Simulation summary

| Formula | Symmetry | System | Theory | Remark | Overall reaction energy, normalized per atom removed [eV] |
|---|---|---|---|---|---|
| α-PdCl2(110) | - | reaction Pd* + 2 Cl* + Hacac(g) → Pd vacancy + PdCl(acac)(g) + HCl(g) at a top Pd atom (originally bonded to 4 Cl), 1.55 nm² cell | r2SCAN+rVV10 | this method missed its lab check on which materials etch | 4.70 |
| NiCl2(10-14) slab | - | reaction Ni* + 2 Cl* + 2 HBr(g) → Ni vacancy + NiBr2(g) + 2 HCl(g) at a top Ni atom (originally bonded to 5 Cl), 1.44 nm² supercell | ωB97M-V//r2SCAN+rVV10 | r2SCAN+rVV10 missed its lab check on which materials etch | 3.18 |
| amorphous HfF4 | - | reaction Hf* + 4 F* + SiI4(g) → Hf vacancy + HfF3I(g) + SiFI3(g) at a top Hf atom (originally bonded to 6 F), 1.39 nm² cell | RPBE//r2SCAN+rVV10 | r2SCAN+rVV10 missed its lab check on which materials etch; one site of one small amorphous model | 0.58 |
| ZnCl2 in its bulk form | Pna21 | etch reaction ZnCl2(s) + HNMe2(g) → ZnCl(NMe2)(g) + HCl(g) | RPBE//r2SCAN+rVV10 | only r2SCAN+rVV10 has a lab check's verdict | 1.71 |
| bulk Y2O3 | Ia-3 | etch reaction 1/2 Y2O3(s) + 3 HCl(g) + TMEDA(g) → YCl3(TMEDA)(g) + 1.5 H2O(g) (TMEDA = tetramethylethylenediamine) | RPBE//r2SCAN+rVV10 | only r2SCAN+rVV10 has a lab check's verdict | -1.35 |
| α-AlF3(01-12) at its fivefold site | - | reaction Al* + 3 F* + HI(g) → Al vacancy + AlF2I(g) + HF(g) at a top Al atom (originally bonded to 5 F), 1.92 nm² cell | rev-vdW-DF2//r2SCAN+rVV10 | r2SCAN+rVV10 missed its lab check on which materials etch | 5.10 |
| ZrF4 in its bulk form | C2/c | etch reaction ZrF4(s) + 4 CH4(g) → Zr(CH3)4(g) + 4 HF(g) | ωB97M-V//r2SCAN+rVV10 | only r2SCAN+rVV10 has a lab check's verdict | 12.45 |
| fluorinated monoclinic ZrO2(-111) surface at a F coverage of 18.0 nm⁻² | - | reaction Zr* + 4 F* + 4 Sn(acac)2(g) → Zr vacancy + Zr(acac)4(g) + 4 SnF(acac)(g) at a top Zr atom (originally bonded to already come out onto the surface, 6.4 Å from its site, and has 6 F), with surface reconstruction, 1.33 nm² surface cell | rev-vdW-DF2//r2SCAN+rVV10 | r2SCAN+rVV10 missed its lab check on which materials etch; the surface has many rebuilt forms, and lower ones may exist; the surface is metastable, as it has a lower form | 1.40 |